Crystal & Space group & Functional & Remark & Result \\
\hline
Al5NP4 & R3m & PBEsol & - & hole mass (harmonic mean over directions) 0.370 m_e; shear modulus (Hill average) 42.06 GPa; Young's modulus (Hill average) 110.0 GPa; elastic constant C11 147.1 GPa; elastic constant C12 71.16 GPa \\
KLiBe2As2 & P-3m1 & mBEEF & - & hole mass (harmonic mean over directions) 0.380 m_e \\
triclinic S3 Se4 Sn2 Te1 Ti2 & No. 1 & PBEsol & doubtful & hole mass (harmonic mean over directions) 0.596 m_e \\
CaCdAl8O14 & C2 & r2SCAN+D4 & doubtful & hole mass (harmonic mean over directions) 1.620 m_e \\